First-principles data

| formula | system | theory | remark | mean length of the stretching bonds [Å] | Cartesian force constant between the bond's two atoms (along the bond) [eV/Å²] | share of the named motion in the band [%] |
|---|---|---|---|---|---|---|
| bare α-quartz SiO2(0001), closed by siloxane bridges | band of the C-C stretch of CH3 bonded to C (mixed with the N-C stretch of CH2 bonded to C and N; 3 modes per cell) at the reacting site after the step Hf(NEtMe)4 → Hf(NEtMe)3* + NEtMe*, cell covering 1.4 square nanometres | r2SCAN+rVV10 | the product may have lower forms | 1.527 | 17.3 | 30 |